Calculated properties

With PET-MAD-S 1.6 (machine-learned potential), we obtain for AlGa5As6 in R3 a frequency of the lowest Γ-point optical mode (negative values denote imaginary frequencies) of 65.33 cm⁻¹.

Calculations on rutile-type iridium oxide (uniaxially strained by -3% along [110], zero transverse strain) with PET-OMat-S (machine-learned potential) yield a frequency of the lowest Γ-point optical mode (negative values denote imaginary frequencies) of 165.7 cm⁻¹.